| crystal | space group | system | theory | remark | result |
|---|---|---|---|---|---|
| CO2 | Fm-3m | - | r2SCAN+rVV10 | - | calculated energy band gap 0.0 eV |
| Pb3ZnS2Se2 | P3m1 | - | LDA | - | calculated lowest direct bandgap 1.513 eV |
| HfZrTi2Pd4Cu4Ga4 | I-42m | - | PET-MAD-S 1.6 (machine-learned potential) | - | average volume per atom 15 Å^3/atom |
| W2Se3Te | P3m1 | - | r2SCAN+rVV10 | - | mass per unit volume 9.244 g/cm^3; avg. NN distance r_NN 2.570 Å; lattice parameter a 3.362 Å; cell length c 13.44 Å; average of the 6 shortest interatomic distances from the W site 2.584 Å |
| V2Fe intermetallic | P-3m1 | - | PET-OMat-S (machine-learned potential) | without LO-TO splitting | highest-frequency Γ mode without LO–TO splitting 303 cm⁻¹ |
| MgZrZn | P4/nmm | - | mTASK | - | calculated energy band gap 0.0 eV |
| SrNi2In2 | C2/m | - | PET-OMat-S (machine-learned potential) | - | lowest Γ-point phonon frequency excluding acoustic modes (imaginary reported as negative) 91.97 cm⁻¹ |
| K2NiF4-type Ca2GeO4 | - | +1.5% biaxial strain parallel to (100), zero out-of-plane strain | WC | - | hole effective mass m_h* harmonically averaged over directions 1.265 m_0 |
| Pt10NiPd | P2/m | - | r2SCAN+rVV10 | doubtful: it includes the strain energy of another functional's geometry | formation energy per atom 0.0 eV/atom |
| Cu4Cd3SnBi4 intermetallic | P-43m | - | PBEsol | - | average volume per atom 22 Å^3/atom |
| magnesium iridium sulfide MgIr2S6 | Cmmm | - | MACE-MPA-0 (machine-learned potential) | without LO-TO splitting | highest-frequency Γ mode without LO–TO splitting 402 cm⁻¹ |
| C11H24Cl6Tl2Te2 | P-1 | - | r2SCAN+D3(BJ)-ATM | - | formation energy per atom -0.3 eV/atom |